Simulation summary

Cd2Sn3O8 (C2/m)
functional: DFT (LDA)
CBM effective mass: 0.21 m₀

CdPtF6 (R-3)
functional: PET-OMat-S (machine-learned potential)
lowest optical-branch frequency at the BZ center (negative for an imaginary mode): 107.0 cm⁻¹

Ca2AgGa (Fm-3m)
functional: DFT (LDA)
average DOS within approximately ±0.2 eV of the Fermi level: 0.667 states/eV per atom
⟨vF⟩: 6.148 10⁵ m/s

La6Al2O (Fm-3m)
functional: DFT-HSE06
average DOS within approximately ±0.2 eV of the Fermi level: 0.713 states/eV per atom